Formula & Symmetry & Functional & Result \\
\hline
Cu₄Pt₃Ni₂ & C2/m & r2SCAN & number of electrons in occupied 3d states per Ni atom 8.8; band center ε_3d − EF of occupied Ni states -1.93 eV; number of electrons in occupied 5d states per Pt atom 9.2; band center ε_5d − EF of occupied Pt states -3.38 eV; number of electrons in occupied 3d states per Cu atom 9.8; band center ε_3d − EF of occupied Cu states -2.57 eV \\
CrNbSe4 & P2/m & r2SCAN+rVV10 & ħω_p 2.08 eV; RMS Fermi velocity 5.35 ×10⁵ m/s; electrical resistivity times electron MFP 62.9 ×10⁻¹⁶ Ω m²; lowest plasma frequency ωp 0.36 eV; ωp,max 2.93 eV; electrical resistivity times electron mean free path (ρ·λ) for transport along the best axis 32.5 ×10⁻¹⁶ Ω m² \\
HfNa₂Ge₂O₇ & P1̄ & r2SCAN & electric field gradient Vzz at Hf -7.67 ×10²¹ V/m²; EFG asymmetry parameter η at the Hf site 0.79; Hf quadrupolar coupling constant CQ (absolute value) 625 MHz; highest pure quadrupole resonance frequency of hafnium 125 MHz \\
VPb₂RbCl₈ & P2/m & r2SCAN+U+rVV10 & average electron effective mass 38.00 mₑ \\
OsThSi₃ & I4mm & r2SCAN & ħω_p 3.50 eV; RMS Fermi velocity 5.38 ×10⁵ m/s; electrical resistivity times electron MFP 22.4 ×10⁻¹⁶ Ω m²; lowest plasma frequency ωp 3.25 eV; ωp,max 3.95 eV; electrical resistivity times electron mean free path (ρ·λ) for transport along the best axis 17.5 ×10⁻¹⁶ Ω m² \\
Y8IrZn2 & C2/m & r2SCAN & shear modulus G 22.0 GPa; Young's modulus (Y) 58.2 GPa; Poisson's ratio 0.32; volumetric mass density 5.85 g/cm^3; bulk modulus of elasticity 55.0 GPa; A^U 3.0 \\
SrSnTe3 & Pnma & r2SCAN+rVV10 & number of electrons in occupied 5s states per Sn atom 1.6; band center ε_5s − EF of occupied Sn states -7.06 eV; number of electrons in occupied 5p states per Sn atom 2.2; number of electrons in occupied 5s states per Te atom 1.8; band center ε_5s − EF of occupied Te states -10.84 eV; number of electrons in occupied 5p states per Te atom 4.6 \\
K₂IrI₆O₁₈ & R3̄ & r2SCAN & mean net atomic charge of K from Bader analysis 0.89 e; mean net atomic charge of Ir from Bader analysis 1.91 e; mean net atomic charge of I from Bader analysis 2.67 e; mean net atomic charge of O from Bader analysis -1.09 e \\